First-principles data

compound & space group & system & method & atomic volume [A^3/atom] \\
\hline
CeRu2As2 & I4/mmm & +2% biaxial strain in the (001) plane & PET-OMat-S (machine-learned potential) & 18.7 \\